Computed values

| Crystal | Space group | Functional | κ_L along a at room temperature (BTE, r2SCAN) [W/mK] | κ_ph(300 K) parallel to b from the Peierls–Boltzmann equation at the r²SCAN level [W/mK] | κ_ph ∥ c (300 K, BTE, r2SCAN) [W/mK] | MFP below which phonons contribute 50% of κ_lat at room temperature (r²SCAN, BTE) [nm] | Mean κ_lat at room temperature with no phonon–isotope scattering (r2SCAN phonon BTE) [W/mK] | Four-phonon (4ph) share of scattering among the phonons responsible for heat transport at room temperature from the Peierls–Boltzmann equation in r2SCAN [%] |
|---|---|---|---|---|---|---|---|---|
| Cu2ZnSiTeS3 | Cm, no. 8 | r²SCAN | 6.48 | 5.11 | 5.87 | 137.7 | 5.74 | 12.6 |
| Cu2Pt4SiB2S10 | P2221, no. 17 | r²SCAN | 18.53 | 5.89 | 18.38 | 170.0 | 14.64 | 5.7 |